Calculated properties

## HfVN2 [P4/mmm]
r2SCAN+D3(BJ) results
remark: doubtful: the cells may be in different spin or electronic states, so their differences needn't come from the stated change
excess enthalpy over a mechanical mixture of Fm-3m HfN and Fm-3m VN: 69.28 meV per atom